Simulation summary

r2SCAN+rVV10 gives rock-salt MgO with 2 Be for Mg in 16 formula units (one quasi-random cell, stress-free, space group Cm, pseudocubic axes a ≤ b ≤ c) (remark: not checked against measurements; includes local shifts around the defects) a site-averaged Mg polar displacement δa of 0.026 angstrom, a mean Mg polar displacement along the b axis of 0.026 angstrom, a site-averaged Mg polar displacement δc of 0.011 angstrom and an ionic contribution to the polarization based on formal charges of 19.7 μC cm⁻². PBEsol predicts that a rock-salt MgO supercell with 4 of its 16 Mg atoms replaced by Be (one quasi-random cell, (001) film at 0% biaxial strain, space group P1, pseudocubic axes a ≤ b) (remark: not checked against measurements; includes local shifts around the defects) has a site-averaged Mg polar displacement δa of 0.046 angstrom, a mean Mg polar displacement along the b axis of 0.051 angstrom, a site-averaged Mg polar displacement δc of 0.074 angstrom and an ionic contribution to the polarization based on formal charges of 50.6 μC cm⁻².